Simulation summary

bare TiN(100) versus amorphous SiO2 with 4.1 OH per nm², initial uptake of (2,4-dimethylpentadienyl)(ethylcyclopentadienyl)ruthenium after the inhibitor butanal (100 Pa; a full layer wherever it stays), precursor at 10 Pa by transition-state theory on r²SCAN+rVV10 (no better than guessing on published processes) (remark: this method missed its lab check on sticking probabilities; first steps on ideal surfaces, not a film's selectivity; one patch of a glass that a learned potential made; the slab has a lower form; this approach missed its lab check on selectivity; uptake on SiO2 is rough; uptake on TiN(100) may be too low) -> lg of the uptake rate on TiN(100) relative to that on SiO2, at 250 °C -52.9, lg of the uptake rate on TiN(100) relative to that on SiO2, at 350 °C -45.4